r2SCAN gives F substituting for O (next to 1 Ge, 1 Si and 1 Sn) in Sn2SiGeO8 [Immm] (1 in 16) (remark: doubtful: the result may have an error that comes from the set-up or the analysis) a mean dopant–neighbour distance over the 3 closest atoms of 2.136 Å.
PBEsol predicts that trigonal SnPb2Si3Ge6 [P31m] (remark: without LO-TO splitting) has a top zone-centre optical mode of 338 cm-1.
PBEsol gives the (110) face of orthorhombic ZrTiSi4 [F222] (8.6 Å thick film) an electronic DOS in a window of about ±0.2 eV centered on the Fermi energy of 0.615 states/eV per atom.
r2SCAN gives aluminum on the silicon site (site 6 of 7) in monoclinic W3MoGeSi7 [Pm] (7.14% Al substitution) an a of 4.564 Å, a unit cell dimension b of 4.562 Å, a lattice constant c of 7.904 Å, a mean dopant–neighbour distance over the 10 closest atoms of 2.652 Å and a volume change per atom of 0.648 %.
PBE gives trigonal Ta3MoW2N6 [P3] (remark: doubtful: the average over energy may be far from the value at the Fermi level itself, and can even change the other way) an electronic DOS in a window of about ±0.4 eV centered on the Fermi energy of 0.436 states/eV per atom.
PBE gives orthorhombic Hf2VC3 [Immm] an electronic DOS in a window of about ±0.4 eV centered on the Fermi energy of 0.345 states/eV per atom.
revPBE predicts that tetragonal Na6SbPS8 [P-4] has a directionally averaged hole effective mass (harmonic mean) of 1.234 m_0.
PBE+D3(BJ) predicts that the (100) face of tetragonal LaSbTe [P4/nmm] (6.5 Å thick film) (remark: doubtful: it includes the strain energy of another functional's geometry) has a surface energy γ of 1.17 J/m^2.